ωB97M-V//ωB97X-D3(BJ) gives the gas-phase dissociation ZnEtCl⁻ → ZnCl⁻ + C2H5 (remark: not checked against measurements) a ΔE_diss(0 K) of 0.99 eV.

ωB97M-V//ωB97X-D3(BJ) predicts that the gas-phase reaction La(NH2)⁺ → La + NH2⁺ (remark: not checked against measurements; an atom's spin-orbit lowering may be too small) has a ΔE_diss(0 K) of 9.90 eV.

ωB97M-V//ωB97X-D3(BJ) predicts that the gas-phase dissociation PH2(OMe)⁺ → PH(OMe)⁺ + H (remark: not checked against measurements) has a ΔE_diss(0 K) of 2.17 eV.

ωB97M-V//ωB97X-D3(BJ) gives the gas-phase dissociation MgH(vinyl)⁻ → MgH + C2H3⁻ (remark: not checked against measurements) a ΔE_diss(0 K) of 2.51 eV.

ωB97M-V//ωB97X-D3(BJ) gives the gas-phase reaction BrF2⁻ → BrF + F⁻ (remark: not checked against measurements) a ΔE_diss(0 K) of 2.44 eV.

ωB97M-V//ωB97X-D3(BJ) gives the gas-phase dissociation AlMe2Ph⁺ → AlMe2⁺ + Ph (remark: not checked against measurements) a ΔE_diss(0 K) of 1.52 eV.

ωB97M-V//ωB97X-D3(BJ) gives the gas-phase reaction SiFBrI2⁻ → SiBrI2 + F⁻ (remark: not checked against measurements) a ΔE_diss(0 K) of 4.45 eV.

ωB97M-V//ωB97X-D3(BJ) gives the gas-phase dissociation Mo(iPr)F5⁺ (in loosely held pieces) → MoF5⁺ + iPr (remark: not checked against measurements; DFT may falsely share the charge between the ion's pieces) a ΔE_diss(0 K) of 3.50 eV.

ωB97M-V//ωB97X-D3(BJ) gives the TaCl⁻ + H dissociation channel of isolated TaHCl⁻ (remark: not checked against measurements; includes a large, rough spin-orbit shift; a ground state's spin is unsure) a ΔE_diss(0 K) of 3.12 eV.

ωB97M-V//ωB97X-D3(BJ) gives the gas-phase dissociation BF3(PMe3)⁺ (in loosely held pieces) → BF2(PMe3)⁺ + F (remark: not checked against measurements) a ΔE_diss(0 K) of 3.45 eV.

ωB97M-V//ωB97X-D3(BJ) gives the gas-phase dissociation Mo(MeCp)(CO)(NO)⁺ → Mo(MeCp)(CO)⁺ + NO (remark: not checked against measurements; far from the other functionals; the double hybrid and the other functionals disagree) a ΔE_diss(0 K) of 2.32 eV.

ωB97M-V//ωB97X-D3(BJ) gives the gas-phase dissociation VO(OMe)3⁻ → VO(OMe)2⁻ + OCH3 (remark: not checked against measurements) a ΔE_diss(0 K) of 3.74 eV.

ωB97M-V//ωB97X-D3(BJ) predicts that the gas-phase dissociation WEtF5⁻ → WF5 + C2H5⁻ (remark: not checked against measurements) has a ΔE_diss(0 K) of 4.99 eV.

ωB97M-V//ωB97X-D3(BJ) gives the gas-phase dissociation MgH(NMe2)⁺ → MgH⁺ + NMe2 (remark: not checked against measurements) a ΔE_diss(0 K) of 2.55 eV.

ωB97M-V//ωB97X-D3(BJ) gives the gas-phase dissociation SnH(SiH3)⁺ (rearranged) → SnH⁺ + SiH3 (remark: not checked against measurements) a ΔE_diss(0 K) of 2.12 eV.

ωB97M-V//ωB97X-D3(BJ) predicts that the gas-phase dissociation HfCpBr3⁺ → HfCpBr2⁺ + Br (remark: not checked against measurements) has a ΔE_diss(0 K) of 1.72 eV.